Relaxed structures from a DFT study of an As vacancy near the interface of Al2O3 on As-terminated GaAs(001)

They can include metastable forms and reference structures, such as a clean host or a free molecule. Learned potentials proposed many of the starting structures, and made any amorphous part.

A periodic cell (Al112As111Ga96H8O156, charge +2, net moment 1 μB), relaxed in HSE06:
483
Lattice="11.3358 11.3358 0 -11.3358 11.3358 0 -0.0883 -0.3394 31.3893" pbc="T T T"
As -1.705 3.482 0.031
As -1.703 14.812 0.032
As 1.117 6.529 0.258
As -3.8 7.335 0.312
As -7.722 14.873 0.265
As 3.61 14.874 0.271
As 1.117 17.864 0.261
As -3.798 18.669 0.307
As -10.473 11.747 0.377
As 0.868 11.75 0.378
H 0.046 5.475 0.505
H 0.047 16.808 0.507
As -1.013 10.036 0.551
As -1.018 21.369 0.554
As -6.478 10.163 0.734
As 4.859 10.16 0.736
As -4.775 11.935 0.91
As 6.561 11.932 0.918
Ga -2.759 5.297 1.38
Ga -2.749 16.637 1.367
Ga -0.176 2.53 1.614
Ga -0.162 13.876 1.612
Ga 2.705 5.292 1.684
Ga -5.963 14.025 1.728
Ga 5.374 14.03 1.736
Ga 2.704 16.632 1.693
Ga 0.038 8.079 1.794
Ga 0.038 19.414 1.794
Ga -5.447 8.187 1.871
Ga 5.897 8.189 1.869
Ga -8.584 11.027 1.867
Ga 2.756 11.032 1.872
Ga 8.571 10.947 2.076
Ga -2.762 10.958 2.062
As 4.229 6.76 3.042
As -4.264 15.324 2.974
As 7.07 15.323 2.987
As 1.313 3.874 3.144
As -1.496 6.695 3.11
As -1.497 18.023 3.113
As 4.234 18.09 3.051
As 1.439 9.498 3.24
As 1.32 15.202 3.158
As 1.439 20.831 3.24
As -7.214 12.517 3.27
As -1.396 12.512 3.284
As 4.123 12.516 3.271
As 9.932 12.509 3.291
As -4.186 9.55 3.442
As 7.139 9.54 3.456
Ga -2.918 13.942 4.538
Ga -5.673 16.686 4.46
Ga 5.652 16.673 4.491
Ga -0.074 5.308 4.556
Ga 2.867 8.092 4.615
Ga -5.746 11.036 4.631
Ga 0.004 10.986 4.622
Ga 5.604 11.059 4.648
Ga 8.4 13.924 4.565
Ga -0.066 16.653 4.56
Ga 2.864 19.422 4.612
Ga -0.003 22.314 4.617
Ga -2.785 8.051 4.711
Ga -8.652 13.875 4.66
Ga 2.717 13.893 4.68
Ga -2.774 19.385 4.715
As -1.492 3.94 6.024
As -4.304 6.692 6.04
As 1.39 6.701 5.995
As -7.12 9.573 6.037
As 4.21 9.585 6.031
As -4.241 12.452 6.003
As 7.046 12.472 6.023
As -7.136 15.34 5.969
As -1.499 15.264 6.044
As 4.229 15.299 5.995
As 1.394 18.031 6.004
As -1.394 9.558 6.05
As -9.974 12.401 6.081
As 1.376 12.402 6.075
As -4.328 18.021 6.054
As -1.403 20.896 6.058
Ga -5.91 13.682 7.21
Ga -0.092 2.49 7.441
Ga 0.013 8.133 7.447
Ga -5.697 8.152 7.439
Ga 5.658 8.206 7.435
Ga -2.863 10.963 7.438
Ga 8.477 11.018 7.42
Ga -0.041 13.849 7.439
Ga 5.624 13.878 7.434
Ga 0.017 19.474 7.433
Ga -2.886 5.314 7.482
Ga 2.765 5.324 7.469
Ga -8.547 10.973 7.464
Ga 2.813 10.999 7.482
Ga -2.883 16.666 7.478
Ga 2.821 16.671 7.455
As 4.197 6.798 8.833
As -1.431 12.389 8.845
As 1.348 3.901 8.861
As -1.44 6.749 8.854
As -4.269 9.561 8.86
As 1.399 9.553 8.872
As 7.063 9.608 8.86
As -7.106 12.43 8.89
As 4.237 12.441 8.861
As 9.866 12.415 8.885
As 1.393 15.238 8.862
As 7.037 15.245 8.893
As -1.448 18.083 8.87
As 4.221 18.101 8.879
As 1.39 20.886 8.891
Ga -0.06 5.325 10.293
Ga -2.846 8.146 10.294
Ga 2.79 8.185 10.345
Ga -0.019 10.94 10.306
Ga -5.658 10.995 10.274
Ga 5.664 11.048 10.29
Ga -8.568 13.843 10.279
Ga 2.816 13.834 10.298
Ga 8.45 13.833 10.313
Ga -0.009 16.673 10.264
Ga 5.645 16.694 10.295
Ga -2.838 19.538 10.266
Ga 2.814 19.5 10.319
Ga -0.045 22.308 10.28
Ga 5.447 5.601 10.496
Ga -2.639 13.623 10.521
As -1.507 3.956 11.717
As -4.252 6.742 11.727
As 1.38 6.712 11.714
As -7.1 9.623 11.689
As -1.47 9.563 11.732
As 4.236 9.632 11.689
As -9.949 12.382 11.673
As 1.392 12.383 11.673
As -7.106 15.253 11.697
As -1.482 15.342 11.726
As 4.23 15.287 11.698
As -4.206 18.117 11.745
As 1.388 18.058 11.717
As -1.467 20.918 11.733
As -4.281 12.393 11.77
As 7.082 12.414 11.758
Ga -0.093 2.462 13.014
Ga -0.074 13.783 13.032
Ga -0.078 8.091 13.125
Ga -5.646 8.227 13.074
Ga 5.675 8.261 13.098
Ga -8.505 11.023 13.139
Ga -5.637 13.924 13.146
Ga 5.685 13.916 13.113
Ga -0.077 19.437 13.109
Ga 2.796 5.335 13.178
Ga -2.829 10.959 13.248
Ga 2.829 11.024 13.154
Ga 8.49 10.996 13.223
Ga 2.81 16.658 13.161
Ga -2.897 5.337 13.255
Ga -2.904 16.674 13.296
As 1.363 3.776 14.431
As 1.361 15.125 14.435
As 4.3 6.823 14.494
As 1.376 9.508 14.458
As -7.086 12.538 14.486
As 4.25 12.542 14.489
As 4.297 18.159 14.488
As 1.377 20.849 14.452
As -4.308 9.545 14.63
As 7.042 9.563 14.634
As -1.385 12.431 14.555
As 9.953 12.436 14.55
As -1.439 6.74 14.671
As -4.299 15.234 14.718
As 7.035 15.233 14.692
As -1.431 18.086 14.672
Ga -0.112 5.05 15.902
Ga 2.83 8.192 15.907
Ga 0.109 10.967 15.929
Ga -5.677 11.15 15.915
Ga 5.655 11.158 15.919
Ga -0.113 16.386 15.908
Ga 2.835 19.529 15.895
Ga 0.109 22.316 15.917
Ga -8.543 13.846 16.002
Ga 2.788 13.841 16.001
Ga -5.848 16.676 16.047
Ga 5.491 16.665 16.027
Ga -2.796 8.233 16.149
Ga -2.794 13.761 16.118
Ga 8.535 13.775 16.099
Ga -2.798 19.576 16.15
As 1.926 6.086 16.982
As 1.925 17.426 16.979
As -7.647 10.217 17.146
As -1.796 10.192 17.155
As 3.688 10.216 17.15
As 9.548 10.191 17.152
As 3.675 4.383 17.435
As -9.465 11.943 17.394
As 1.868 11.941 17.4
As 3.674 15.719 17.425
As -1.19 3.592 17.502
As -4.274 6.679 17.514
As -1.192 14.931 17.509
As -4.272 18.02 17.518
As -4.307 12.372 17.558
As 7.035 12.375 17.557
H -5.397 13.461 17.728
H 5.944 13.463 17.736
H 1.468 6.373 18.39
H 1.468 17.708 18.388
Al -2.623 5.202 18.593
Al -2.626 16.538 18.597
Al -1.311 9.845 19.424
Al -1.309 21.18 19.423
Al -7.105 10.253 19.502
Al 4.231 10.253 19.505
O -1.594 6.107 19.698
Al -4.948 7.385 19.731
Al 6.386 7.386 19.735
O -1.595 17.443 19.699
O -0.449 8.333 19.947
O -0.448 19.668 19.947
O -6.286 8.715 19.999
O 5.049 8.715 20.001
O -3.14 4.325 20.145
O -2.943 10.126 20.122
O 8.395 10.126 20.12
O -6.03 11.613 20.094
O 5.305 11.613 20.094
O -3.142 15.662 20.148
O 2.221 7.473 20.241
O -8.774 10.296 20.17
O 2.561 10.295 20.172
O 2.223 18.809 20.241
Al -4.072 11.456 20.309
Al 7.265 11.457 20.303
O -8.61 13.31 20.27
O 2.726 13.311 20.27
Al 1.177 9.064 20.399
O 0.057 10.648 20.42
Al -9.858 11.895 20.431
Al 1.478 11.895 20.43
O -5.858 14.574 20.424
O 5.478 14.574 20.425
Al 1.178 20.4 20.398
O 0.058 21.984 20.418
O -6.215 6.248 20.457
O 5.12 6.248 20.457
O 0.26 1.952 20.613
O 0.36 4.622 20.629
O -3.081 12.929 20.566
O 8.256 12.929 20.566
Al -6.895 13.12 20.582
Al 4.442 13.121 20.582
O 0.259 13.288 20.613
O 0.36 15.958 20.628
Al -7.404 7.542 20.706
Al 3.93 7.541 20.706
O 2.844 4.668 20.819
Al 1.551 5.894 20.812
O -3.596 7.74 20.793
O 7.74 7.74 20.794
Al -4.087 14.398 20.815
Al 7.25 14.399 20.814
O 2.845 16.005 20.818
Al 1.552 17.23 20.81
Al -1.446 4.754 20.929
Al -1.747 7.417 20.919
Al 1.534 14.59 20.95
Al -1.445 16.09 20.929
Al -1.747 18.754 20.919
Al 1.533 3.254 20.951
Al 4.593 4.686 21.142
Al 4.594 16.023 21.142
Al -1.351 1.655 21.292
Al -1.351 12.991 21.292
Al -3.466 9.229 21.864
Al 7.87 9.231 21.863
O -1.644 3.264 22.066
O -1.733 8.898 22.143
O -4.129 10.912 22.124
O 7.207 10.913 22.122
O -1.645 14.6 22.065
O -1.732 20.234 22.143
O -1.597 6.053 22.175
O 1.054 9.041 22.171
O -1.596 17.389 22.175
O 1.055 20.377 22.17
O -9.556 11.946 22.29
O 1.78 11.947 22.289
O -6.934 13.029 22.35
O -7.571 7.717 22.438
O 3.764 7.716 22.439
Al -0.406 10.116 22.387
O 4.401 13.03 22.35
Al -0.406 21.452 22.388
O 1.33 6.36 22.523
O -1.19 11.734 22.501
O 10.147 11.734 22.501
O 1.33 17.696 22.521
O -4.324 14.239 22.59
O 7.012 14.24 22.589
O 1.478 3.433 22.893
O -7.191 10.237 22.947
O 4.144 10.237 22.947
O 1.479 14.769 22.892
O -6.483 15.851 22.857
O 4.852 15.852 22.857
Al 2.074 7.909 23.019
Al -7.924 11.72 23.028
Al 3.412 11.721 23.028
Al 2.074 19.245 23.018
O -4.655 8.518 23.168
O 6.681 8.519 23.167
Al -6.395 8.805 23.27
Al 4.94 8.806 23.269
Al -2.768 3.058 23.416
Al -5.885 13.945 23.441
Al 5.451 13.946 23.441
Al -2.768 14.393 23.416
Al 1.347 1.789 23.573
Al 1.348 13.125 23.572
Al 1.312 5.047 23.709
Al 1.313 16.383 23.707
Al -3.817 11.558 23.752
Al 7.519 11.559 23.75
Al -1.799 5.929 23.899
Al -1.799 17.265 23.899
O -0.131 10.324 24.189
O -2.694 12.881 24.229
O 8.642 12.881 24.229
O -0.131 21.659 24.19
O -2.846 4.506 24.364
O -5.318 12.269 24.361
O 6.019 12.269 24.361
O -2.845 15.842 24.364
O -2.579 7.387 24.459
Al -1.286 11.74 24.53
Al 10.05 11.741 24.532
O -8.592 12.463 24.498
O 2.743 12.463 24.498
O -2.579 18.723 24.458
O -0.029 1.791 24.615
Al 4.607 5.049 24.59
O -0.237 5.355 24.649
O 2.765 5.592 24.587
O -2.675 10.413 24.561
O 8.661 10.413 24.56
O -0.03 13.128 24.612
Al 4.606 16.384 24.591
O -0.237 16.69 24.647
O 2.764 16.928 24.587
O 2.063 8.481 24.672
O 2.063 19.816 24.671
Al -4.593 7.663 24.818
Al 6.743 7.663 24.817
O -6.404 8.24 24.939
O 4.932 8.239 24.938
O -6.368 14.652 24.95
O -5.05 5.932 25.02
O 4.969 14.652 24.951
O -5.049 17.268 25.02
Al -2.214 8.885 25.335
Al -2.214 20.222 25.334
Al 0.783 9.517 25.398
Al 0.782 20.851 25.397
Al -3.837 4.89 25.831
Al -7.849 9 25.802
Al 3.488 9 25.802
Al -3.837 16.226 25.83
O -7.088 10.594 25.947
O 4.249 10.594 25.945
Al -5.726 11.699 25.99
Al 5.611 11.699 25.991
Al -8.478 11.873 26.181
Al 2.858 11.874 26.182
O -3.755 8.512 26.263
O 7.58 8.513 26.261
O -0.603 8.748 26.289
O -0.604 20.083 26.288
Al -0.012 1.975 26.393
Al 2.739 6.027 26.371
O -9.42 10.338 26.395
O 1.916 10.339 26.395
Al -0.011 13.312 26.388
Al 2.737 17.363 26.371
O 4.152 5.03 26.481
Al -0.51 5.11 26.478
O -1.027 11.849 26.507
O 10.308 11.848 26.507
Al -0.51 16.444 26.475
O 4.151 16.367 26.48
O -2.342 5.606 26.602
O -2.34 16.94 26.602
Al -6.595 14.717 26.721
Al 4.74 14.718 26.723
O 1.712 1.858 26.821
O -6.874 12.848 26.832
O 4.461 12.847 26.832
O 1.71 13.194 26.822
O -4.352 11.388 26.921
O 6.983 11.388 26.924
O -0.706 3.459 26.973
O 1.141 5.608 26.951
O 3.172 7.677 26.961
O -0.705 14.793 26.972
O -4.776 15.171 26.96
O 6.559 15.172 26.962
O 1.139 16.944 26.952
O 3.171 19.012 26.961
Al -3.613 8.395 27.986
Al 7.722 8.395 27.985
Al -0.214 8.683 28.102
Al -0.215 20.018 28.102
Al -1.001 11.65 28.274
Al 10.334 11.648 28.273
Al -2.498 5.641 28.378
O -7.562 14.483 28.418
O 3.781 14.485 28.419
Al -2.498 16.977 28.377
O -3.901 6.732 28.496
O -3.901 18.067 28.492
Al 1.731 2.353 28.56
O -1.921 8.601 28.617
Al -4.391 11.465 28.631
Al 6.944 11.466 28.635
Al 1.724 13.685 28.563
O -1.922 19.936 28.617
O -0.123 1.765 28.728
O -0.78 5.504 28.652
O 1.044 7.616 28.674
O 0.197 10.338 28.669
Al -6.882 12.727 28.73
Al 4.455 12.729 28.732
O -0.124 13.101 28.734
Al -4.521 14.904 28.728
Al 6.814 14.905 28.731
O -0.781 16.838 28.657
O 1.043 18.951 28.675
O 0.196 21.672 28.668
Al 2.962 7.707 28.752
Al 2.96 19.041 28.752
O -2.853 4.017 28.881
Al 1.054 5.734 28.874
O -2.854 15.352 28.881
Al 1.053 17.069 28.875
Al -0.775 3.535 29.044
O -6.188 11.093 28.996
O 5.147 11.094 28.999
O -5.094 13.26 28.982
O 6.243 13.26 28.985
Al -0.776 14.872 29.046
O 1.078 3.892 29.134
O 2.913 5.897 29.065
O -2.531 11.348 29.107
O 8.805 11.347 29.108
O -8.664 12.226 29.07
O 2.671 12.227 29.07
O 1.078 15.228 29.134
O 2.912 17.233 29.066
O -4.219 9.53 29.215
O 7.115 9.529 29.215
O -6.494 7.79 29.29
O 4.843 7.789 29.29
O -8.394 9.426 29.375
O 2.944 9.426 29.376
O -5.668 16.194 29.4
O 5.668 16.196 29.405
Al -9.581 10.747 29.544
Al 1.757 10.747 29.545
Al 3.908 4.49 29.615
Al 3.908 15.826 29.619
Al -5.227 6.572 29.734
Al 6.109 6.57 29.73
Al -6.581 9.544 29.729
Al 4.758 9.543 29.731
Al -2.533 9.728 29.944
Al 8.801 9.727 29.945
H -4.491 11.779 30.847
H 6.862 11.757 30.855

A periodic cell (Al112As111Ga96H8O156, charge +1), relaxed in HSE06:
483
Lattice="11.3358 11.3358 0 -11.3358 11.3358 0 -0.0883 -0.3394 31.3893" pbc="T T T"
As -1.712 3.483 0.036
As -1.713 14.817 0.039
As 1.11 6.533 0.26
As -3.813 7.333 0.319
As -7.723 14.878 0.268
As 3.582 14.884 0.29
As 1.097 17.865 0.268
As -3.809 18.67 0.316
As -10.484 11.739 0.383
As 0.852 11.763 0.386
H 0.038 5.48 0.506
H 0.022 16.81 0.497
As -1.03 10.051 0.565
As -1.031 21.361 0.562
As -6.487 10.161 0.737
As 4.845 10.162 0.746
As -4.788 11.938 0.916
As 6.547 11.934 0.928
Ga -2.767 5.297 1.391
Ga -2.769 16.635 1.389
Ga -0.186 2.528 1.622
Ga -0.188 13.888 1.643
Ga 2.701 5.296 1.691
Ga -5.97 14.03 1.743
Ga 5.354 14.034 1.745
Ga 2.656 16.627 1.728
Ga 0.027 8.087 1.796
Ga 0.017 19.4 1.816
Ga -5.463 8.182 1.879
Ga 5.884 8.19 1.881
Ga -8.595 11.018 1.875
Ga 2.741 11.04 1.879
Ga 8.555 10.938 2.089
Ga -2.779 10.972 2.084
As -4.276 15.324 2.997
As 7.061 15.32 2.991
As 1.307 3.871 3.144
As -1.499 6.694 3.114
As 4.221 6.761 3.054
As -1.524 18.017 3.139
As 4.214 18.083 3.059
As 1.424 9.505 3.244
As 1.254 15.219 3.216
As 1.426 20.823 3.248
As -7.225 12.51 3.273
As -1.422 12.53 3.315
As 4.103 12.528 3.278
As 9.922 12.504 3.294
As -4.198 9.543 3.449
As 7.125 9.534 3.473
Ga -5.67 16.705 4.49
Ga 5.64 16.668 4.498
Ga -0.072 5.311 4.564
Ga 2.859 8.104 4.62
Ga -5.762 11.023 4.641
Ga -0.008 10.997 4.631
Ga 5.591 11.07 4.649
Ga 8.397 13.923 4.574
Ga -2.925 13.973 4.602
Ga 2.837 19.402 4.624
Ga -0.017 22.306 4.627
Ga -2.788 8.049 4.718
Ga -8.662 13.871 4.664
Ga 2.69 13.898 4.692
Ga -0.173 16.634 4.664
Ga -2.802 19.368 4.752
As -1.487 3.937 6.027
As -4.308 6.683 6.042
As 1.397 6.699 5.998
As -7.136 9.553 6.04
As 4.186 9.616 6.026
As -4.257 12.439 6.015
As 7.043 12.472 6.028
As -7.149 15.337 5.967
As 4.216 15.298 6.001
As 1.364 18.02 6.024
As -1.397 9.556 6.057
As -9.981 12.393 6.083
As 1.337 12.427 6.093
As -4.334 18.015 6.099
As -1.416 20.894 6.066
As -1.68 15.339 6.219
Ga -5.964 13.641 7.192
Ga -5.703 8.14 7.442
Ga 0.021 8.133 7.448
Ga 5.612 8.21 7.419
Ga 8.466 11.01 7.437
Ga -0.107 13.883 7.439
Ga 5.618 13.877 7.437
Ga -0.078 2.496 7.452
Ga -2.883 5.31 7.485
Ga 2.801 5.358 7.489
Ga -8.567 10.947 7.467
Ga -2.869 10.954 7.451
Ga 2.789 11.016 7.485
Ga 2.802 16.663 7.467
Ga -0.03 19.446 7.452
Ga -3.27 16.593 7.852
As 1.384 3.896 8.857
As -1.428 6.74 8.853
As 4.285 6.745 8.86
As -4.267 9.54 8.862
As 1.43 9.525 8.878
As 7.066 9.584 8.86
As -7.123 12.397 8.892
As -1.424 12.369 8.858
As 4.236 12.439 8.864
As 9.872 12.416 8.884
As 1.373 15.232 8.868
As 7.039 15.241 8.895
As -1.505 18.062 8.867
As 4.214 18.092 8.883
As 1.368 20.865 8.892
Ga -5.325 16.633 9.939
Ga -0.032 5.314 10.281
Ga -2.834 8.131 10.295
Ga 2.861 8.134 10.321
Ga 0.005 10.913 10.304
Ga -5.649 10.981 10.27
Ga 5.679 11.035 10.278
Ga 2.812 13.833 10.293
Ga 8.461 13.831 10.314
Ga -8.497 13.88 10.305
Ga -0.035 16.685 10.252
Ga 5.646 16.688 10.296
Ga -2.813 19.537 10.308
Ga 2.807 19.495 10.322
Ga -0.023 22.325 10.282
Ga -2.615 13.586 10.559
As -6.911 15.336 11.509
As -1.487 3.953 11.711
As -4.245 6.732 11.728
As 1.417 6.698 11.693
As -1.45 9.542 11.732
As -7.096 9.616 11.688
As 4.257 9.618 11.68
As -9.914 12.401 11.662
As 1.405 12.368 11.674
As -1.469 15.33 11.733
As 4.23 15.281 11.699
As -4.218 18.065 11.667
As 1.381 18.052 11.715
As -1.443 20.946 11.74
As -4.275 12.366 11.781
As 7.089 12.412 11.754
Ga -0.061 2.466 13.011
Ga 5.712 8.21 13.038
Ga -0.06 13.771 13.031
Ga 2.921 5.309 13.055
Ga -0.044 8.068 13.11
Ga -5.641 8.221 13.07
Ga -8.493 11.03 13.135
Ga 2.852 11.007 13.143
Ga 5.693 13.911 13.107
Ga -5.649 13.953 13.082
Ga -0.071 19.445 13.109
Ga -2.88 5.328 13.248
Ga -2.81 10.941 13.246
Ga 8.504 11.004 13.225
Ga 2.808 16.656 13.155
Ga -2.909 16.702 13.255
As 1.441 3.792 14.368
As 1.37 15.117 14.436
As 1.391 20.852 14.45
As 4.333 6.809 14.463
As 1.393 9.498 14.451
As 9.972 12.446 14.548
As -7.061 12.55 14.464
As 4.265 12.53 14.487
As 4.301 18.153 14.486
As -4.296 9.534 14.629
As 7.052 9.542 14.601
As -1.373 12.421 14.556
As -1.415 6.731 14.66
As -4.284 15.229 14.683
As 7.047 15.226 14.689
As -1.424 18.083 14.662
Ga -0.057 5.04 15.857
Ga 2.859 8.173 15.877
Ga 0.124 10.956 15.923
Ga 5.675 11.136 15.903
Ga -5.661 11.159 15.899
Ga -0.108 16.386 15.9
Ga 2.845 19.53 15.893
Ga 0.122 22.319 15.912
Ga -8.522 13.849 15.977
Ga 2.803 13.833 15.995
Ga -5.826 16.662 16.02
Ga 5.5 16.658 16.019
Ga -2.778 8.221 16.14
Ga -2.791 13.77 16.098
Ga 8.556 13.776 16.099
Ga -2.789 19.577 16.131
As 1.958 6.077 16.97
As 1.935 17.421 16.977
As -7.634 10.225 17.134
As -1.784 10.182 17.149
As 3.703 10.201 17.14
As 9.56 10.189 17.145
As 3.703 4.374 17.422
As 1.884 11.929 17.396
As -9.45 11.953 17.384
As 3.684 15.713 17.421
As -1.155 3.604 17.478
As -4.263 6.672 17.51
As -1.19 14.933 17.502
As -4.265 18.022 17.51
As -4.294 12.372 17.553
As 7.049 12.363 17.552
H 5.95 13.442 17.73
H -5.386 13.458 17.729
H 1.495 6.362 18.378
H 1.473 17.691 18.389
Al -2.6 5.2 18.578
Al -2.622 16.541 18.591
Al -1.306 9.843 19.419
Al -1.303 21.178 19.413
Al -7.1 10.255 19.489
Al 4.234 10.252 19.494
O -1.59 6.109 19.7
Al -4.942 7.384 19.724
Al 6.39 7.385 19.727
O -1.592 17.444 19.699
O -0.445 8.333 19.952
O -6.282 8.716 19.992
O 5.053 8.716 20.001
O -0.443 19.669 19.95
O -3.125 4.314 20.13
O -2.935 10.127 20.122
O 8.403 10.124 20.119
O -6.028 11.614 20.092
O 5.305 11.613 20.089
O -3.139 15.664 20.147
O 2.225 7.475 20.243
O -8.768 10.297 20.166
O 2.567 10.295 20.172
O 2.227 18.811 20.241
Al -4.067 11.458 20.296
Al 7.271 11.457 20.283
O -8.607 13.313 20.27
O 2.728 13.314 20.27
Al 1.181 9.066 20.398
O 0.06 10.649 20.419
Al -9.854 11.897 20.423
Al 1.481 11.896 20.423
O -5.855 14.574 20.425
O 5.482 14.575 20.422
Al 1.182 20.402 20.395
O 0.062 21.985 20.415
O -6.211 6.249 20.457
O 5.123 6.249 20.458
O 0.262 1.953 20.612
O 0.361 4.624 20.63
O -3.078 12.93 20.567
O 8.261 12.927 20.564
Al -6.891 13.12 20.58
Al 4.445 13.12 20.577
O 0.262 13.289 20.612
O 0.362 15.959 20.629
Al -7.398 7.544 20.703
Al 3.935 7.543 20.705
O 2.845 4.67 20.817
Al 1.553 5.896 20.808
O -3.595 7.742 20.794
O 7.741 7.74 20.794
Al -4.084 14.399 20.813
Al 7.255 14.397 20.805
O 2.846 16.006 20.817
Al 1.554 17.232 20.806
Al 1.535 3.256 20.948
Al -1.444 4.754 20.927
Al -1.746 7.418 20.92
Al 1.535 14.591 20.949
Al -1.445 16.091 20.928
Al -1.745 18.755 20.918
Al 4.595 4.687 21.139
Al 4.596 16.023 21.138
Al -1.349 1.656 21.29
Al -1.349 12.992 21.291
Al -3.464 9.233 21.861
Al 7.872 9.234 21.857
O -1.641 3.264 22.066
O -1.732 8.898 22.146
O -4.128 10.913 22.12
O 7.208 10.914 22.113
O -1.642 14.601 22.066
O -1.732 20.234 22.144
O -1.6 6.051 22.176
O 1.057 9.044 22.171
O -1.596 17.389 22.175
O 1.059 20.38 22.168
O -9.554 11.948 22.287
O 1.781 11.949 22.288
O -6.932 13.029 22.349
O 4.404 13.03 22.347
O -7.567 7.719 22.436
O 3.766 7.719 22.439
Al -0.405 10.117 22.386
Al -0.404 21.452 22.382
O 1.331 6.361 22.521
O -1.188 11.735 22.501
O 10.15 11.734 22.499
O 1.333 17.697 22.519
O -4.323 14.241 22.589
O 7.013 14.243 22.582
O 1.478 3.435 22.893
O 1.478 14.771 22.893
O 4.851 15.849 22.855
O -6.485 15.851 22.855
Al 2.075 7.91 23.018
O -7.193 10.237 22.957
O 4.14 10.239 22.958
Al -7.924 11.722 23.027
Al 3.412 11.725 23.027
Al 2.077 19.246 23.014
O -4.654 8.52 23.169
O 6.682 8.523 23.167
Al -6.394 8.806 23.271
Al 4.941 8.808 23.27
Al -2.768 3.059 23.412
Al -5.885 13.948 23.439
Al 5.452 13.951 23.436
Al -2.767 14.394 23.415
Al 1.346 1.789 23.569
Al 1.346 13.126 23.571
Al 1.31 5.049 23.708
Al -3.818 11.559 23.748
Al 7.516 11.559 23.742
Al 1.311 16.386 23.707
Al -1.802 5.928 23.901
Al -1.8 17.265 23.899
O -0.133 10.323 24.189
O -2.694 12.881 24.227
O 8.641 12.88 24.222
O -0.133 21.657 24.187
O -2.849 4.504 24.365
O -5.317 12.27 24.361
O 6.019 12.269 24.36
O -2.846 15.842 24.363
O -2.581 7.387 24.461
Al -1.286 11.741 24.532
Al 10.049 11.739 24.525
O -8.594 12.465 24.497
O 2.744 12.468 24.498
O -2.581 18.723 24.458
O -0.031 1.79 24.609
Al 4.604 5.049 24.589
O 2.762 5.593 24.588
O -2.677 10.414 24.562
O 8.658 10.415 24.558
O -0.029 13.127 24.614
Al 4.605 16.383 24.59
O -0.237 16.694 24.649
O 2.764 16.928 24.587
O -0.239 5.356 24.65
O 2.061 8.479 24.672
O 2.062 19.813 24.669
Al -4.593 7.664 24.82
Al 6.744 7.665 24.816
O -6.404 8.24 24.94
O 4.932 8.243 24.939
O -6.367 14.654 24.949
O -5.052 5.932 25.021
O 4.976 14.654 24.951
O -5.051 17.27 25.017
Al -2.217 8.887 25.337
Al -2.215 20.223 25.332
Al 0.781 9.515 25.397
Al 0.781 20.849 25.394
Al -3.841 4.887 25.832
Al -7.85 9.002 25.802
Al 3.487 9.003 25.802
Al -3.84 16.226 25.829
O -7.088 10.596 25.947
O 4.247 10.598 25.948
Al -5.727 11.701 25.99
Al 5.61 11.703 25.991
Al -8.48 11.874 26.18
Al 2.855 11.876 26.181
O -3.757 8.513 26.266
O 7.58 8.516 26.261
O -0.607 8.75 26.291
O -0.605 20.084 26.287
Al -0.015 1.976 26.385
Al 2.737 6.028 26.374
O -9.419 10.337 26.389
O 1.914 10.341 26.391
Al -0.013 13.313 26.393
Al 2.736 17.363 26.371
O 4.151 5.033 26.479
Al -0.513 5.109 26.484
O -1.029 11.85 26.507
O 10.306 11.85 26.506
Al -0.513 16.448 26.482
O 4.147 16.364 26.48
O -2.347 5.603 26.603
O -2.346 16.943 26.601
Al -6.597 14.72 26.723
Al 4.739 14.718 26.725
O 1.706 1.856 26.822
O -6.878 12.849 26.83
O 4.459 12.852 26.834
O 1.71 13.196 26.823
O -4.355 11.391 26.923
O 6.979 11.393 26.928
O -0.709 3.456 26.971
O 1.139 5.608 26.953
O 3.169 7.68 26.961
O -0.71 14.795 26.971
O -4.778 15.173 26.96
O 6.555 15.173 26.967
O 1.14 16.945 26.952
O 3.17 19.013 26.96
Al -3.616 8.396 27.991
Al 7.721 8.4 27.986
Al -0.219 8.686 28.105
Al -0.217 20.022 28.102
Al -1.005 11.651 28.275
Al 10.331 11.65 28.274
Al -2.504 5.64 28.378
O -7.556 14.488 28.416
O 3.769 14.484 28.428
Al -2.503 16.981 28.376
O -3.906 6.733 28.498
O -3.905 18.073 28.493
Al 1.717 2.349 28.564
O -0.784 5.504 28.648
O -1.925 8.604 28.623
Al -4.395 11.467 28.634
Al 6.94 11.462 28.64
Al 1.729 13.692 28.565
O -0.784 16.844 28.646
O -1.923 19.939 28.617
O -0.127 1.766 28.737
O 1.039 7.617 28.673
O 0.193 10.339 28.67
Al -6.886 12.732 28.732
Al 4.449 12.727 28.735
O -0.126 13.104 28.73
Al -4.525 14.908 28.73
Al 6.807 14.905 28.738
O 1.041 18.953 28.673
O 0.196 21.675 28.665
Al 2.957 7.709 28.753
Al 2.959 19.044 28.752
O -2.861 4.018 28.884
Al 1.051 5.735 28.879
O -2.857 15.356 28.879
Al 1.05 17.072 28.878
O -6.193 11.096 28.997
O 5.141 11.092 29
O -5.097 13.263 28.982
O 6.234 13.261 28.989
Al -0.779 3.534 29.057
O 1.074 3.893 29.135
O 2.911 5.899 29.062
O 8.803 11.35 29.109
O -2.535 11.351 29.107
O -8.669 12.229 29.073
O 2.666 12.227 29.074
Al -0.781 14.871 29.052
O 1.071 15.231 29.134
O 2.908 17.235 29.069
O -4.224 9.534 29.216
O 7.117 9.534 29.214
O -6.497 7.791 29.29
O 4.836 7.795 29.294
O -8.396 9.428 29.374
O 2.932 9.428 29.381
O -5.669 16.2 29.399
O 5.658 16.194 29.41
Al 3.907 4.493 29.618
Al -9.584 10.748 29.553
Al 1.747 10.752 29.558
Al 3.896 15.826 29.633
Al -5.233 6.571 29.739
Al 6.107 6.577 29.736
Al -6.583 9.546 29.732
Al 4.742 9.547 29.742
Al 8.8 9.729 29.949
Al -2.539 9.733 29.952
H -4.491 11.774 30.854
H 6.85 11.751 30.864
